Calculated properties

Calculations on trirutile Al2TeO6 with diffusion Monte Carlo on cohesion (with LDA's fixed nodes) yield a cohesive energy by diffusion Monte Carlo of 5.20 eV per atom.
Calculations on tetragonal CoCuYBaO5 [P4mm, #99] with r2SCAN+rVV10 yield a formation energy of -2.36 eV/atom.